First-principles data

## α-cristobalite SiO2(101) with 4.9 single silanols per nm², reaction Ga-O-H* + LaCp3 → Ga-O-La(C5H5)2* + CpH (next cycle's ligand exchange; following O-H* + GaMe3 → O-GaMe2* + CH4 and then O-GaMe2* + H2O → O-GaMe(OH)* + CH4 and then O-GaMe(OH)* + H2O → O-Ga(OH)2* + CH4; the grafted Ga is bonded to one O and one OH of the surface), 1.63 nm² cell
rev-vdW-DF2//r²SCAN+rVV10 results
remark: r2SCAN+rVV10 missed its lab check on barriers; the reference surface relaxed to a lower form; the starting fragment isn't quite the equation's
Ea (from the adsorbed state): 0.43 eV
transition state energy ETS referenced to the non-interacting reactants: -0.90 eV
backward activation energy from the adsorbed product complex: 0.62 eV
effective barrier with desorption included (largest climb from any state to a later one along the reaction path): 0.80 eV